First-principles data

Task: estimate the PBEsol result for Mg2FeO4 (space group Cmmm) (spins parallel).
Answer: magnetic moment per atom 0.3 μB/atom

Task: estimate the PBEsol result for Fe14CoCd (space group Cmmm).
Answer: density of states within about 0.4 eV of the Fermi energy 0.923 states/eV per atom, spin polarization near the Fermi level 10.64 % and maximum spin magnetic moment on a single atom 2.385 Bohr magnetons

Task: estimate the vdW-DF3-opt2 result for C7H11NO5 (space group P-1) (uniaxially strained by -1% along [010]).
Answer: theoretical smallest direct gap 2.743 eV

Q: What does PBEsol give for ErPt3 (space group Pm-3m)?
A: The elastic tensor component C44 is 101.8 GPa, the maximum spin magnetic moment on a single atom is 2.754 Bohr magnetons, the VRH Poisson's ratio is 0.314, the longitudinal acoustic velocity (polycrystalline average) is 4.064 km/s, the v_t (polycrystal) is 2.116 km/s and the elastic-constant Debye temperature T_D is 276.5 K.

Task: estimate the LDA result for Zr3NO (space group R-3) (under +1.12% shear between [1-100] and [0001]).
Answer: density of states within about 0.2 eV of the Fermi energy 0.498 states/eV per atom

Task: estimate the r2SCAN result for Gd3S2F4 (space group I4/mmm) (uniaxially strained by +3% along [001]).
Answer: spin polarization near the Fermi level -91.19 % and maximum spin magnetic moment on a single atom 6.691 Bohr magnetons

Task: estimate the PBEsol result for NaMg5 (space group P6/mmm).
Answer: volumetric mass density 1.503 g/cm³, average nearest-neighbor distance 3.113 angstrom, a 6.032 angstrom, lattice parameter c 5.068 angstrom and mean Na-site bond distance (CN = 18) 3.787 angstrom

Q: What does HSE06 give for HfZrPt2AlBi (space group I-4) (uniaxially strained by +2% along [001])?
A: The theoretical smallest direct gap is 1.201 eV.